Nb2LiNaO6 [R3]
functional: DFT (PBEsol)
remark: without LO-TO splitting
highest-frequency Γ mode without LO–TO splitting: 893 cm⁻¹

CoFeTe2, two-dimensional structure, biaxial in-plane strain ε = +1.5%
functional: MACE-MPA-0 (machine-learned potential)
E_strained − E_unstrained: 2.176 meV atom⁻¹
average in-plane stress (tensile positive): 0.655 N/m

Al3Cu2 [Immm], -0.8% uniaxial strain parallel to [100]
functional: DFT (PBEsol)
lattice parameter a: 2.710 Å
length of lattice vector b: 3.629 Å
unit-cell edge length c: 14.04 Å
volumetric mass density: 5.006 g/cm³
mean nearest-neighbour (NN) spacing: 2.631 Å
distance from aluminum to the closest atom in its first coordination shell: 2.623 Å

cobalt(II) bromide (CoBr2), two-dimensional structure, biaxial in-plane strain ε = -1.5%
functional: hybrid DFT (HSE06)
maximum local spin moment: 2.615 Bohr magnetons

NiPdRu6Si4 [Pm]
functional: DFT (PBE)
distance from nickel to the closest atom in its first coordination shell: 2.489 Å
longest Ni bond length in the first coordination shell: 2.898 Å

SnPbO2 [Pma2]
functional: PBE0@PBE
theoretical Eg (direct): 3.366 eV

TaWB4 [P-6m2]
functional: DFT (PBE)
mean atomic volume: 9.5 Å3/atom

tausonite (strontium titanate), (111) in-plane biaxial strain of +2%, no out-of-plane cell relaxation
functional: DFT (PBE)
mean nearest-neighbour (NN) spacing: 2.159 Å
distance from titanium to the closest atom in its first coordination shell: 1.997 Å
longest Ti bond length in the first coordination shell: 1.997 Å

ZrHfO2 [P321]
functional: DFT (PBEsol)
mean atomic volume: 12.4 Å3/atom

germanium carbide (GeC), two-dimensional structure
functional: PBE+D3
E_vac − E_VBM: 4.46 eV

Zn5Pt3 [Pmm2], (001) plane strained biaxially by +1.5%
functional: MACE-MPA-0 (machine-learned potential)
mean atomic volume: 15.0 Å3/atom

aluminum antimonide (AlSb) [F-43m], (001) plane strained biaxially by +1.5%
functional: DFT (r2SCAN)
E_strained − E_unstrained: 3.490 meV atom⁻¹
mean in-plane stress σ∥ (positive = tensile): 1.268 GPa